DFT results

Q: What does LAK on r2SCAN geometries give for an O atom (neighbours Ga at 1.88 Å (which has 3 O), Ga at 1.96 Å (5 O), Ga at 2.13 Å (6 O), In at 2.30 Å (6 O); 3.51 Å from the defect) at an O vacancy holding one H (charge 0; as H on metal; the missing O was bonded to 1 In and 2 Ga; nearest metals Ga at 1.8 Å, Ga at 1.9 Å, In at 2.5 Å, In at 3.3 Å and Ga at 3.4 Å) in amorphous In-Ga-O with In:Ga = 1:2 (remark: not checked against measurements; a learned potential made the glass; this form is never the stable one in HSE06)?
A: The one-third of the trace of the ¹⁷O hyperfine tensor is -53.8 MHz, the principal value of A(¹⁷O) with the smallest magnitude is -44.3 MHz, the intermediate-magnitude ¹⁷O A-tensor principal component is -44.5 MHz and the oxygen-17 principal hyperfine parameter A of largest magnitude is -72.7 MHz.

Task: estimate the HSE06 on r2SCAN geometries result for an O atom (neighbours Ga at 1.85 Å (which has 4 O), In at 2.13 Å (6 O), In at 2.21 Å (4 O); 4.09 Å from the defect) at interstitial H (charge 0; as a hydroxyl; nearest metals Ga at 2.4 Å, Zn at 2.6 Å, In at 2.7 Å, Ga at 3.2 Å and Zn at 3.2 Å) in low-density a-InGaZnO4 model with ρ = 4.75 g·cm⁻³ (remark: not checked against measurements; a learned potential made the glass; it may ionize in a larger cell).
Answer: one-third of the trace of the ¹⁷O hyperfine tensor -61.0 MHz, principal value of A(¹⁷O) with the smallest magnitude -53.6 MHz, intermediate-magnitude ¹⁷O A-tensor principal component -53.8 MHz and oxygen-17 principal hyperfine parameter A of largest magnitude -75.6 MHz

Q: What does LAK on r2SCAN geometries give for an O atom (neighbours Zn at 2.15 Å (which has 4 O), In at 2.15 Å (6 O), In at 2.17 Å (6 O), In at 2.18 Å (4 O); 3.43 Å from the defect) at an O vacancy holding one H (charge 0; as H on metal; the missing O was bonded to 3 In and 1 Zn; nearest metals Zn at 1.9 Å, In at 2.0 Å, In at 2.3 Å, In at 2.6 Å and Zn at 3.7 Å) in amorphous In-Ga-Zn-O (In:Ga:Zn = 1:1:2) (remark: not checked against measurements; a learned potential made the glass; it may ionize in a larger cell; this form is never the stable one in HSE06)?
A: The one-third of the trace of the ¹⁷O hyperfine tensor is -69.2 MHz, the principal value of A(¹⁷O) with the smallest magnitude is -59.5 MHz, the intermediate-magnitude ¹⁷O A-tensor principal component is -59.7 MHz and the oxygen-17 principal hyperfine parameter A of largest magnitude is -88.5 MHz.

Q: What does HSE06 on r2SCAN geometries give for an O atom (neighbours In at 2.10 Å (which has 4 O), Zn at 2.13 Å (5 O), In at 2.27 Å (6 O), In at 2.29 Å (4 O); 3.31 Å from the defect) at an O vacancy with one H 3.5 Å away (charge 0; as H on metal; the missing O was bonded to 2 In, 1 Ga and 1 Zn; the metals nearest to the vacant site are Zn at 1.9 Å, In at 1.9 Å, Zn at 2.7 Å, In at 2.7 Å and In at 3.5 Å) in amorphous In-Ga-Zn-O (In:Ga:Zn = 4:1:1) (remark: not checked against measurements; a learned potential made the glass; it may ionize in a larger cell; this form is never the stable one in HSE06)?
A: The one-third of the trace of the ¹⁷O hyperfine tensor is -69.1 MHz, the principal value of A(¹⁷O) with the smallest magnitude is -59.0 MHz, the intermediate-magnitude ¹⁷O A-tensor principal component is -59.2 MHz and the oxygen-17 principal hyperfine parameter A of largest magnitude is -89.2 MHz.

Task: estimate the HSE06 on r2SCAN geometries result for an O atom (neighbours Ga at 1.84 Å (which has 3 O), In at 2.10 Å (6 O), In at 2.17 Å (5 O); 3.07 Å from the defect) at an O vacancy with one H 2.9 Å away (charge 0; as H on metal; the missing O was bonded to 2 In, 1 Ga and 1 Zn; the metals nearest to the vacant site are Ga at 1.6 Å, In at 2.2 Å, In at 2.3 Å, Zn at 2.4 Å and Ga at 3.2 Å) in amorphous In-Ga-Zn-O (In:Ga:Zn = 3:1:1) (remark: not checked against measurements; a learned potential made the glass; the structure isn't a minimum in HSE06; it may ionize in a larger cell; this form is never the stable one in HSE06).
Answer: one-third of the trace of the ¹⁷O hyperfine tensor -42.5 MHz, principal value of A(¹⁷O) with the smallest magnitude -32.5 MHz, intermediate-magnitude ¹⁷O A-tensor principal component -32.8 MHz and oxygen-17 principal hyperfine parameter A of largest magnitude -62.1 MHz

Task: estimate the r2SCAN result for an O atom (neighbours Zn at 1.95 Å (which has 4 O), Zn at 1.96 Å (5 O), Zn at 1.99 Å (4 O), In at 2.15 Å (4 O); 3.33 Å from the defect) at an O vacancy holding one H (charge 0; as H on metal; the missing O was bonded to 2 In and 1 Zn; nearest metals Zn at 2.0 Å, In at 2.1 Å, In at 2.6 Å, Zn at 2.8 Å and Zn at 3.0 Å) in amorphous In-Zn-O with In:Zn = 1:5 (remark: not checked against measurements; a learned potential made the glass; it may ionize in a larger cell; this form is never the stable one in HSE06).
Answer: one-third of the trace of the ¹⁷O hyperfine tensor -26.7 MHz, principal value of A(¹⁷O) with the smallest magnitude -19.6 MHz, intermediate-magnitude ¹⁷O A-tensor principal component -19.8 MHz and oxygen-17 principal hyperfine parameter A of largest magnitude -40.8 MHz

Task: estimate the LAK on r2SCAN geometries result for an O atom (neighbours Ga at 1.83 Å (which has 4 O), Ga at 2.00 Å (4 O), In at 2.22 Å (6 O); 5.35 Å from the defect) at an O vacancy holding one H (charge 0; as H on metal; the missing O was bonded to 1 Ga and 3 Zn; nearest metals Zn at 1.5 Å, Ga at 2.0 Å, Zn at 2.5 Å, Ga at 3.1 Å and Zn at 3.1 Å) in amorphous In-Ga-Zn oxide (In:Ga:Zn = 1:3:6) (remark: not checked against measurements; a learned potential made the glass; this form is never the stable one in HSE06).
Answer: one-third of the trace of the ¹⁷O hyperfine tensor -40.4 MHz, principal value of A(¹⁷O) with the smallest magnitude -30.3 MHz, intermediate-magnitude ¹⁷O A-tensor principal component -30.8 MHz and oxygen-17 principal hyperfine parameter A of largest magnitude -60.2 MHz

Q: What does r2SCAN give for an O atom (neighbours Ga at 1.89 Å (which has 5 O), Ga at 1.91 Å (3 O), Ga at 2.03 Å (5 O), Zn at 2.38 Å (5 O); 2.5 Å from the defect) at an O vacancy with two H 2.3 and 2.4 Å away (charge +1; as H2; the missing O was bonded to 3 Ga; the metals nearest to the vacant site are Ga at 1.7 Å, Ga at 2.6 Å, Ga at 2.8 Å, Ga at 2.9 Å and Ga at 3.4 Å) in amorphous Ga-Zn-O with Ga:Zn = 5:1 (remark: not checked against measurements; a learned potential made the glass; this form is never the stable one in HSE06)?
A: The one-third of the trace of the ¹⁷O hyperfine tensor is -66.1 MHz, the principal value of A(¹⁷O) with the smallest magnitude is -55.7 MHz, the intermediate-magnitude ¹⁷O A-tensor principal component is -56.3 MHz and the oxygen-17 principal hyperfine parameter A of largest magnitude is -86.3 MHz.